Relaxed structures from a DFT study of the reaction N2H4* → 2 NH2* on Ru(0001) precovered with 1.3 chd per nm²

They can include metastable forms and reference structures, such as a clean host or a free molecule. Learned potentials proposed many of the starting structures, and made any amorphous part.

A slab (C12H16Ru100), relaxed in rev-vdW-DF2 with the first 50 atoms held:
128
Lattice="13.5531 0 0 -6.7765 11.7373 0 0 0 22.5" pbc="T T F"
Ru 0 1.565 6
Ru 2.711 1.565 6
Ru 5.421 1.565 6
Ru 8.132 1.565 6
Ru 10.842 1.565 6
Ru -1.355 3.912 6
Ru 1.355 3.912 6
Ru 4.066 3.912 6
Ru 6.777 3.912 6
Ru 9.487 3.912 6
Ru -2.711 6.26 6
Ru 0 6.26 6
Ru 2.711 6.26 6
Ru 5.421 6.26 6
Ru 8.132 6.26 6
Ru -4.066 8.607 6
Ru -1.355 8.607 6
Ru 1.355 8.607 6
Ru 4.066 8.607 6
Ru 6.776 8.607 6
Ru -5.421 10.955 6
Ru -2.711 10.955 6
Ru 0 10.955 6
Ru 2.711 10.955 6
Ru 5.421 10.955 6
Ru 1.355 0.782 8.138
Ru 4.066 0.782 8.138
Ru 6.777 0.782 8.138
Ru 9.487 0.782 8.138
Ru 12.198 0.782 8.138
Ru 0 3.13 8.138
Ru 2.711 3.13 8.138
Ru 5.421 3.13 8.138
Ru 8.132 3.13 8.138
Ru 10.843 3.13 8.138
Ru -1.355 5.477 8.138
Ru 1.355 5.477 8.138
Ru 4.066 5.477 8.138
Ru 6.777 5.477 8.138
Ru 9.487 5.477 8.138
Ru -2.711 7.825 8.138
Ru 0 7.825 8.138
Ru 2.711 7.825 8.138
Ru 5.421 7.825 8.138
Ru 8.132 7.825 8.138
Ru -4.066 10.172 8.138
Ru -1.355 10.172 8.138
Ru 1.355 10.172 8.138
Ru 4.066 10.172 8.138
Ru 6.777 10.172 8.138
Ru 9.491 3.908 10.248
Ru 0.003 1.567 10.287
Ru 2.707 1.565 10.277
Ru 5.413 1.567 10.289
Ru 8.127 1.56 10.279
Ru 10.839 1.565 10.28
Ru -1.357 3.914 10.276
Ru 1.351 3.907 10.275
Ru 4.063 3.913 10.265
Ru 6.778 3.912 10.271
Ru 2.707 6.25 10.288
Ru 5.423 6.247 10.274
Ru -2.717 6.258 10.276
Ru 0 6.259 10.283
Ru 8.131 6.265 10.263
Ru -4.068 8.608 10.267
Ru -1.346 8.613 10.282
Ru 1.359 8.611 10.276
Ru 4.066 8.613 10.278
Ru 6.783 8.619 10.256
Ru -5.425 10.956 10.274
Ru -2.713 10.955 10.279
Ru -0.009 10.957 10.257
Ru 2.716 10.956 10.263
Ru 5.422 10.952 10.263
Ru 1.365 0.776 12.344
Ru 4.06 0.78 12.344
Ru 6.736 0.812 12.334
Ru 12.215 0.791 12.346
Ru -0.006 3.136 12.344
Ru 2.711 3.128 12.341
Ru 5.402 3.1 12.333
Ru 8.115 3.122 12.319
Ru 10.863 3.159 12.325
Ru -1.34 5.478 12.34
Ru 1.341 5.467 12.348
Ru 4.032 5.463 12.33
Ru 0.001 7.812 12.338
Ru 2.721 7.776 12.327
Ru 5.427 7.817 12.328
Ru -2.67 7.859 12.328
Ru -4.064 10.196 12.336
Ru -1.367 10.169 12.338
Ru 6.795 10.181 12.333
Ru 9.496 0.814 12.389
Ru 6.744 5.462 12.392
Ru 9.487 5.499 12.377
Ru 8.188 7.852 12.376
Ru 4.057 10.118 12.377
Ru 1.373 10.162 12.371
H 5.668 7.655 14.325
H 11.905 0.675 14.376
C 8.598 0.009 14.485
C 7.867 5.112 14.487
C 9.026 5.979 14.45
C 8.716 7.437 14.458
C 3.419 9.855 14.455
C 2 10.312 14.45
C 9.706 0.916 14.567
C 6.527 5.617 14.567
H 7.591 0.398 14.704
H 8.024 4.046 14.715
H -3.942 8.029 14.72
H 3.478 8.782 14.714
H 9.442 1.936 14.87
H 5.772 4.884 14.871
H 9.921 5.624 14.982
H 1.244 9.711 14.975
C 11.049 0.433 15.085
C 6.278 7.03 15.061
C 7.558 7.794 15.392
H 7.373 8.879 15.39
H 5.341 10.307 15.39
C 4.303 10.676 15.399
H 5.598 6.999 15.932
H 11.331 1.025 15.976
H 7.861 7.519 16.425
H 3.917 10.533 16.43
